DFT results

r2SCAN predicts that V₂MoSi (P4₂/mmc, tetragonal) has an enthalpy of formation of -0.49 eV/atom.
HSE06 gives Zr₃SiN (Cmcm, orthorhombic) (remark: doubtful: it includes the strain energy of another functional's geometry) an enthalpy of formation of -1.30 eV/atom.
HSE06 predicts that TiTa₅NiPt (Pmm2, orthorhombic) has an enthalpy of formation of -0.33 eV/atom.
r2SCAN gives Fe₃Pt₆MnNi₂ (C2/m, monoclinic) (remark: not the ground state) an enthalpy of formation of -0.35 eV/atom.
PBEsol predicts that Nb3Ru3GeSi2 (P-62m) has an enthalpy of formation of -0.59 eV/atom.
r2SCAN predicts that KReCl4F2 (I4/mmm) has an enthalpy of formation of -1.59 eV/atom.
r2SCAN+SOC gives Mg₈La (I4/mmm, tetragonal) (remark: doubtful: it includes the strain energy of another functional's geometry) an enthalpy of formation of -0.03 eV/atom.
SevenNet-l3i5 (machine-learned potential) predicts that Pb₄Sn₂S₂Te₃Se (Cm, monoclinic) has an enthalpy of formation of -0.42 eV/atom.
PBEsol predicts that SrZn₃ (C2/m, monoclinic) (remark: doubtful: it relaxed to a cell whose proportions differ from the given one's by over 8%) has an enthalpy of formation of -0.18 eV/atom.
r2SCAN+SOC predicts that LaPtSi₂ (Cmcm, orthorhombic) has an enthalpy of formation of -1.10 eV/atom.
HSE06 predicts that In₂AsBi (I-42d, tetragonal) (remark: doubtful: it includes the strain energy of another functional's geometry) has an enthalpy of formation of -0.20 eV/atom.
r2SCAN+SOC predicts that Cs₄Rb₄ZnHgBi₄ (C2/m, monoclinic) has an enthalpy of formation of -0.52 eV/atom.
PET-OMat-S (machine-learned potential) predicts that V₆CrOsRu₄ (Immm, orthorhombic) has an enthalpy of formation of -0.26 eV/atom.
PET-MAD-S 1.6 (machine-learned potential) gives AgBC₄P₃N (R3m, rhombohedral) an enthalpy of formation of 0.77 eV/atom.
r2SCAN predicts that Zr₃Co₈In (P3m1, trigonal) (remark: doubtful: it includes the strain energy of another functional's geometry) has an enthalpy of formation of -0.19 eV/atom.
MS0 gives Ni2Se3S (C2/m) (remark: doubtful: it includes the strain energy of another functional's geometry) an enthalpy of formation of -0.28 eV/atom.
HSE06 gives Y2ScAu (Imm2) (remark: doubtful: it includes the strain energy of another functional's geometry) an enthalpy of formation of -0.45 eV/atom.
r2SCAN gives SrCaCu4Al6 (P6/mmm) an enthalpy of formation of -0.33 eV/atom.
PET-MAD-S 1.6 (machine-learned potential) predicts that Au7In3 (P-3c1) has an enthalpy of formation of -0.14 eV/atom.
PBEsol gives WCoNi₂ (I4/mmm, tetragonal) an enthalpy of formation of -0.10 eV/atom.
PET-OMAD-S (machine-learned potential) gives LiSr₄B₃N₆ (Im-3m, cubic) an enthalpy of formation of -1.18 eV/atom.
OFR2 predicts that TaPt₅ (Cmmm, orthorhombic) (remark: doubtful: it includes the strain energy of another functional's geometry) has an enthalpy of formation of -0.54 eV/atom.
r2SCAN+D3(BJ) predicts that Ag4Si2Te5Se (Cm) has an enthalpy of formation of -0.06 eV/atom.
BEEF-vdW gives AgNCO (R-3) an enthalpy of formation of 0.29 eV/atom.
LDA gives Ir4Sb3AsTe4 (P1) (remark: doubtful: it includes the strain energy of another functional's geometry) an enthalpy of formation of -0.29 eV/atom.
MS0 gives Cu₂HgSiSe₂Te₂ (Fmm2, orthorhombic) (remark: doubtful: it includes the strain energy of another functional's geometry) an enthalpy of formation of -0.17 eV/atom.
HSE06 gives LaNi2Al5 (Immm) (remark: doubtful: it includes the strain energy of another functional's geometry) an enthalpy of formation of -0.68 eV/atom.
PBEsol predicts that SnO (P2₁2₁2₁, orthorhombic) has an enthalpy of formation of -1.26 eV/atom. In experiments on SnO (P4/nmm), the formation enthalpy is -68.4 kcal/mol, or -1.48 eV/atom (single crystal, 298 K).
HSE06 gives MgYAl₄ (P-3m1, trigonal) (remark: doubtful: it includes the strain energy of another functional's geometry) an enthalpy of formation of -0.30 eV/atom.
OFR2 gives Hf₂Zr₂C₂SO (P2/m, monoclinic) (remark: doubtful: it includes the strain energy of another functional's geometry) an enthalpy of formation of -1.66 eV/atom.
r2SCAN gives MgZn5O6 (C2/m) an enthalpy of formation of -1.77 eV/atom.
PBEsol gives Ti₃Ni₂ (P4/mmm, tetragonal) an enthalpy of formation of -0.30 eV/atom.